Simulation summary

AlIn2Sc2N5 [R-3m], 3 GPa | optB88-vdW | theoretical energy band gap 1.39 eV
Cu10InSn [C2/m], -2.4% biaxial strain in the (010) plane, other dimensions held | PBEsol | theoretical energy band gap 0.00 eV
AlSb, under biaxial strain of -1.5% in the (110) plane | HSE06 | theoretical energy band gap 1.56 eV [expt.: unstrained AlSb (zincblende, F-43m): band gap 1.63 eV]
BiKTeSe [R3m] | HSE06 | theoretical energy band gap 1.74 eV
GeSiO4 [Cmmm], +3% shear strain between [001] and [100] | LAK | theoretical energy band gap 4.00 eV
Pb3GeO8 [R-3] | HSE06 | theoretical energy band gap 0.26 eV
Ru2YGeAs [I4mm] | r2SCAN+SOC | theoretical energy band gap 0.00 eV
LaRu2GeAs [I4mm] | HISS | theoretical energy band gap 0.00 eV
In4Au2Ni [R-3m], fixed PdAu2In4 cell | AM05 | theoretical energy band gap 0.00 eV
NaCl-type GaN | Hartree-Fock | theoretical energy band gap 9.48 eV [expt.: GaN (P63mc): band gap 3.4 eV (bulk)]
NiRhCaSi2 [I-4m2] | AM05 | theoretical energy band gap 0.00 eV
L10 AuCu [P4/mmm], +1% uniaxial strain along [110] | TASK | theoretical energy band gap 0.00 eV
AgNa2Cl3 [I4/mmm] | r2SCAN+D3(BJ)-ATM | theoretical energy band gap 2.55 eV
TlFe6Ge [P4/mmm] | HSE06 | theoretical energy band gap 0.00 eV
Pt5Zn [C2/m] | BEEF-vdW | theoretical energy band gap 0.00 eV
In2V5Nb [I4/mmm] | HSE06 | theoretical energy band gap 0.00 eV